First-principles data

Compound	Space group	System	Method	Remark	Result
amorphous In-Ga-Zn oxide (In:Ga:Zn = 2:1:1)	-	Ga atom (with a share of the trapped electrons; neighbours O at 1.89, 1.90 and 1.96 Å; nearest metal In at 2.87 Å; 1.43 Å from the defect) at an O vacancy (charge 0; the missing O was bonded to 1 In, 1 Ga and 1 Zn; nearest metals Ga at 1.4 Å, In at 1.8 Å, Zn at 2.0 Å, In at 3.6 Å and In at 3.8 Å)	LAK ΔSCF on r2SCAN geometries	not checked against measurements; a learned potential made the glass	Ga 2p core-level binding energy shift relative to the Ga average in the defect-free film -0.55 eV
amorphous In-Ga oxide (In:Ga = 1:1)	-	Ga atom (with a share of the trapped electrons; neighbours O at 1.90, 1.90, 2.02 and 2.18 Å; nearest metal In at 2.65 Å; 1.71 Å from the defect) at an O vacancy holding one H (charge -1; as H on metal; the missing O was bonded to 1 In and 2 Ga; nearest metals In at 1.5 Å, Ga at 1.7 Å, Ga at 2.7 Å, Ga at 3.5 Å and In at 3.7 Å)	LAK ΔSCF on r2SCAN geometries	not checked against measurements; a learned potential made the glass; metals trap two of the electrons, and in HSE06 such forms are almost never as stable as charge +1; without the cell's charged background, about 0.2 eV higher per unit of positive charge	Ga 2p core-level binding energy shift relative to the Ga average in the defect-free film -0.36 eV
amorphous-phase InGaZnO4	-	Ga atom (neighbours O at 1.84, 1.90, 1.96, 2.00 and 2.07 Å; nearest metal Zn at 2.94 Å; 2.48 Å from the defect) at interstitial H (charge +1; as a hydroxyl; nearest metals Ga at 2.5 Å, Zn at 2.6 Å, Zn at 2.7 Å, In at 2.7 Å and Zn at 3.1 Å)	LAK ΔSCF on r2SCAN geometries	not checked against measurements; a learned potential made the glass; without the cell's charged background, about 0.2 eV higher per unit of positive charge	Ga 2p core-level binding energy shift relative to the Ga average in the defect-free film 0.18 eV
non-crystalline In–Ga–Zn oxide with [In]:[Ga]:[Zn] = 1:3:2	-	Ga atom (neighbours O at 1.83, 1.83, 1.92 and 2.02 Å; nearest metal Zn at 2.89 Å; 2.49 Å from the defect) at an O vacancy (charge +2; the missing O was bonded to 1 In and 3 Ga; nearest metals Ga at 2.2 Å, In at 2.3 Å, Ga at 2.5 Å, Ga at 2.6 Å and Ga at 3.0 Å)	HSE06 ΔSCF on r2SCAN geometries	not checked against measurements; a learned potential made the glass; without the cell's charged background, about 0.2 eV higher per unit of positive charge	Ga 2p core-level binding energy shift relative to the Ga average in the defect-free film 0.59 eV
non-crystalline In–Ga–Zn oxide with [In]:[Ga]:[Zn] = 1:3:6	-	Ga atom (neighbours O at 1.82, 1.87, 1.92 and 2.06 Å; H at 1.71 Å; nearest metal Zn at 2.92 Å; 1.71 Å from the defect) at interstitial H (charge -1; as H on metal; nearest metals Ga at 1.7 Å, Zn at 1.8 Å, Ga at 2.2 Å, Ga at 2.6 Å and In at 3.5 Å)	LAK ΔSCF on r2SCAN geometries	not checked against measurements; a learned potential made the glass; usually not the lowest form at this charge; without the cell's charged background, about 0.2 eV higher per unit of positive charge	Ga 2p core-level binding energy shift relative to the Ga average in the defect-free film -0.36 eV
non-crystalline In–Ga–Zn oxide with [In]:[Ga]:[Zn] = 3:2:1	-	Ga atom (neighbours O at 1.82, 1.85, 1.85 and 1.86 Å; nearest metal Ga at 2.90 Å; 2.41 Å from the defect) at interstitial H (charge +1; as a hydroxyl; nearest metals Ga at 2.4 Å, Zn at 2.5 Å, Ga at 3.1 Å, In at 3.2 Å and Zn at 3.7 Å)	LAK ΔSCF on r2SCAN geometries	not checked against measurements; a learned potential made the glass; without the cell's charged background, about 0.2 eV higher per unit of positive charge	Ga 2p core-level binding energy shift relative to the Ga average in the defect-free film 0.37 eV
a-GaZnO (Ga:Zn = 5:1)	-	Ga atom (neighbours O at 1.83, 1.84, 1.85 and 1.86 Å; nearest metal Ga at 3.05 Å; 2.5 Å from the defect) at interstitial H (charge +1; as a hydroxyl; nearest metals Ga at 2.3 Å, Ga at 2.4 Å, Ga at 2.5 Å, Ga at 2.5 Å and Ga at 3.1 Å)	r2SCAN ΔSCF	not checked against measurements; a learned potential made the glass; without the cell's charged background, about 0.2 eV higher per unit of positive charge	Ga 2p core-level binding energy shift relative to the Ga average in the defect-free film 0.36 eV
non-crystalline In–Ga–Zn oxide with [In]:[Ga]:[Zn] = 2:1:2	-	Ga atom (neighbours O at 1.84, 1.88, 1.95, 1.97 and 2.09 Å; nearest metal Zn at 2.96 Å), defect-free, quenched sample 4	LAK ΔSCF on r2SCAN geometries	not checked against measurements; a learned potential made the glass	Ga 2p core-level binding energy shift relative to the Ga average in the defect-free film -0.09 eV
amorphous Ga2O3	-	Ga atom (neighbours O at 1.83, 1.86, 1.88 and 1.95 Å; nearest metal Ga at 3.00 Å; 1.92 Å from the defect) at an O vacancy (charge +2; the missing O was bonded to 4 Ga; nearest metals Ga at 1.9 Å, Ga at 2.1 Å, Ga at 2.4 Å, Ga at 2.6 Å and Ga at 3.1 Å)	HSE06 ΔSCF on r2SCAN geometries	not checked against measurements; a learned potential made the glass; without the cell's charged background, about 0.2 eV higher per unit of positive charge	Ga 2p core-level binding energy shift relative to the Ga average in the defect-free film 0.44 eV
alpha-aluminium oxide	R-3c	nearest-neighbor Ga_{Al}–V_{O} pair, charge 0, atom: Ga with 4 O at 1.96 to 2.23 Å, part of the defect	HSE06 ΔSCF on r2SCAN geometries	such values missed their lab check, which had only other elements	Ga 2p core-level binding energy shift relative to substitutional Ga on the Al site in charge state 0 -0.45 eV
a-GaZnO (Ga:Zn = 1:2)	-	Ga atom (with a share of the trapped electrons; neighbours O at 1.90, 1.92 and 1.94 Å; nearest metal Ga at 2.55 Å; 2.93 Å from the defect) at interstitial H (charge -1; as a hydroxyl; nearest metals Zn at 2.5 Å, Zn at 2.7 Å, Zn at 2.8 Å, Ga at 2.9 Å and Ga at 3.0 Å)	LAK ΔSCF on r2SCAN geometries	not checked against measurements; a learned potential made the glass; it may ionize in a larger cell; metals trap two of the electrons, and in HSE06 such forms are almost never as stable as charge +1; without the cell's charged background, about 0.2 eV higher per unit of positive charge	Ga 2p core-level binding energy shift relative to the Ga average in the defect-free film -1.29 eV
zinc-blende GaAs	F-43m	N on As's site next to a vacancy of As, charge +1, atom: Ga with 1 N at 1.97 Å and 2 As at 2.45 Å, 2.0 Å from the defect	r2SCAN ΔSCF	such values missed their lab check, which had only other elements; one k-point can split like atoms by about 0.3 eV	binding-energy shift of the Ga 2p photoemission peak from its position in the defect-free material 1.05 eV; initial-state component of the gallium 2p XPS chemical shift, referenced to the defect-free host 0.97 eV; core-hole screening component of the gallium 2p XPS chemical shift vs. the defect-free crystal 0.08 eV
non-crystalline In–Ga–Zn oxide with [In]:[Ga]:[Zn] = 1:1:2	-	nearest metal to an H on metal at interstitial H (charge -1)	HSE06 ΔSCF on r2SCAN geometries	not checked against measurements; a learned potential made the glass; without the cell's charged background, about 0.2 eV higher per unit of positive charge; some sites include a lasting rearrangement of the glass; most sites probably have a lower form	site-averaged Ga 2p CLS (5 Ga sites, site BE minus mean Ga BE in the defect-free film) -0.12 eV; minimum Ga 2p core-level binding-energy shift over 5 Ga sites (relative to the Ga mean in the defect-free film) -0.37 eV; Ga 2p binding energy minus its mean over Ga atoms in the defect-free film, highest of 5 sites where the atom in question is Ga 0.20 eV; site-averaged Zn 2p CLS (14 Zn sites, site BE minus mean Zn BE in the defect-free film) 0.05 eV; minimum Zn 2p core-level binding-energy shift over 14 Zn sites (relative to the Zn mean in the defect-free film) -0.30 eV; Zn 2p binding energy minus its mean over Zn atoms in the defect-free film, highest of 14 sites where the atom in question is Zn 0.73 eV
non-crystalline In–Ga–Zn oxide with [In]:[Ga]:[Zn] = 2:2:1	-	Ga atom (neighbours O at 1.80, 1.83, 1.85 and 1.90 Å; nearest metal Ga at 3.00 Å), defect-free, quenched sample 4	LAK ΔSCF on r2SCAN geometries	not checked against measurements; a learned potential made the glass	Ga 2p core-level binding energy shift relative to the Ga average in the defect-free film -0.09 eV
a-GaZnO (Ga:Zn = 2:1)	-	Ga atom (with a share of the trapped electrons; neighbours O at 1.89, 1.98 and 2.07 Å; nearest metal Ga at 2.64 Å; 1.42 Å from the defect) at an O vacancy (charge 0; the missing O was bonded to 3 Ga; nearest metals Ga at 1.4 Å, Ga at 1.6 Å, Ga at 2.3 Å, Zn at 3.2 Å and Ga at 3.3 Å)	LAK ΔSCF on r2SCAN geometries	not checked against measurements; a learned potential made the glass	Ga 2p core-level binding energy shift relative to the Ga average in the defect-free film -0.14 eV
non-crystalline In–Ga–Zn oxide with [In]:[Ga]:[Zn] = 5:1:3	-	Ga atom (neighbours O at 1.82, 1.83, 1.84 and 1.88 Å; nearest metal Ga at 3.09 Å), defect-free, quenched sample 1	LAK ΔSCF on r2SCAN geometries	not checked against measurements; a learned potential made the glass	Ga 2p core-level binding energy shift relative to the Ga average in the defect-free film 0.33 eV